* polar orthorhombic (Pca21) HfO2 with Al on 6.25% of the cation sites and H on 3.12% of the anion sites, stress-free, one quasi-random Hf30Al2O62H2 cell, lowest unconstrained path found for polarization reversal in 32 formula units: PBEsol (remark: not checked against measurements) polarization reversal barrier 58.8 meV per formula unit
* the gas-phase addition OsO4 + SiH2Cl2 → OsO3(SiH2ClO)Cl: PW6B95-D3(BJ)//ωB97X-D3(BJ) (remark: not checked against measurements) enthalpy of activation at 298 K (singlet pathway, from separated reactants) 99.5 kJ mol⁻¹
* Cr at the bcc Mo Σ5 (310)[001] symmetric tilt GB, solute at the Mo site with the most free volume, 1 atom per 0.78 nm²: r2SCAN (remark: this method missed its lab check) E_seg vs. substitutional solute in bulk Mo (E_seg < 0: segregation favored) 0.01 eV
* gas-phase oxidative addition Mo(EtCp)2 + NH3 → MoH(EtCp)2(NH2): ωB97X-D3(BJ) change in entropy from reactants to products at 298 K and 1 bar -179.7 J/(mol K), zero-point energy correction to the reaction enthalpy 8.3 kJ mol⁻¹
* Cu on one N site 4.3 Å below the TiN(100) surface: rev-vdW-DF2 (remark: run without spin, though it may be magnetic) perpendicular height of copper measured from the outermost atoms of the clean surface -4.22 Å, shift of Cu from its lattice site 0.08 Å, nearest Cu–Ti separation 2.28 Å, Bader charge on Cu -0.97 e, maximum relaxation distance of any host atom 0.29 Å
* alpha-alumina, complex formed by a substitutional Zn impurity at the Al site and a substitutional Zn impurity at the Al site, charge +1, spin 3/2, about C1 symmetry, nucleus: Zn with 6 O at 1.92 to 2.14 Å, part of the defect, 2.05 Å from the atom with the most spin: HSE06 (remark: the ground state is unsure; the isotropic part lacks core polarization) smallest-magnitude principal value of the ⁶⁷Zn hyperfine tensor -32.6 MHz, ⁶⁷Zn HFC tensor eigenvalue of intermediate magnitude -38.8 MHz, zinc-67 hyperfine interaction along the principal axis of strongest coupling -40.5 MHz
* a-HfO2 (6.7 OH/nm²), C atom (bonded to 2 H, N and C; one of 2 alike) of intact adsorbed HNEt2, areal coverage of 0.84 per square nanometer: r2SCAN on r2SCAN+rVV10 geometries (remark: one small patch, and a learned potential made the glass) ground-state q_Bader(C) 0.34 e, Q_Bader of C (final state, incl. core-hole charge) -0.79 e, number of electrons gained by the adsorbate on core-hole formation from Bader analysis, which overestimates the charge transfer 0.12
* Zr substituting for Al at the Σ5 (210)[001] symmetric tilt grain boundary in CsCl-type NiAl, Zr at one atom per 0.37 nm² of GB, loading along the GB normal at 0 K, no Poisson relaxation, 88-site bicrystal cell, narrowest dimension 5.7 Å, GB separation 14 Å, strain from clean bicrystal length L0, σ > 0 in tension: PBEsol tensile stress at 0% strain -1.5 GPa, tensile stress at 3% strain 5.4 GPa, tensile stress at 6% strain 10.5 GPa, tensile stress at 9% strain 14.7 GPa, tensile stress at 12% strain 18.2 GPa, tensile stress at 15% strain 19.6 GPa
* aqueous cleavage of the Si-O bond of Si(OH)F2-OH by F⁻ with NH4⁺, microsolvated by 3 additional H2O, c(preassociated etchant) = 1 mol/L, associative path: DLPNO-CCSD(T)/CBS//B3LYP-D4 plus ωB97M-V/SMD solvation (remark: this method missed its lab check) Δ‡G at 25 °C (greatest increase from the reactants or any preceding local minimum) 58.2 kJ mol⁻¹, log10 of the reaction rate per bond in 1/s from the Eyring equation at 25 °C with the preassociated etchant complex at 1 M 2.6
* elementary step SiI3CH3* + * → SiI2CH3* + I* on Mo5Si3(110) with Si termination: RPBE//rev-vdW-DF2 (remark: DFT didn't follow the whole path; the reactant is unbound in this method, so this means little) intrinsic activation energy of the surface step, from the adsorbed reactant 0.32 eV
* Cl/Si(111), coverage 7.8 Cl nm⁻², adsorbed on the clean 2×2 adatom/rest-atom reconstruction, reaction HCl(g) → Cl(surface) + 1/2 H2(g), 1.53 nm² slab cell: HSE06//r2SCAN+rVV10 (remark: r2SCAN+rVV10 missed its lab check on metals; a rebuilt layer, which a real surface needn't reach) coverage-averaged reaction energy, 0 → this coverage -1.56 eV
* amorphous indium-gallium oxide (1:2 In:Ga), O atom (bonded to 2 In and 2 Ga; 3.26 Å from the defect) at an O vacancy (charge 0; the missing O was bonded to 1 In and 2 Ga; nearest metals Ga at 1.5 Å, In at 1.9 Å, Ga at 2.4 Å, In at 3.2 Å and Ga at 3.6 Å): r2SCAN (remark: such values missed their lab check; a learned potential made the glass) ¹⁷O NMR quadrupolar coupling parameter C_Q 3.23 MHz, EFG tensor asymmetry 0.80